Computed values

CdHg2Se2S (space group Cmc2_1) | r²SCAN+rVV10 | ΔHf: -0.39 eV/atom
Sn3Ir4Ta4Sb (space group P-43m) | r²SCAN | ΔHf: -0.55 eV/atom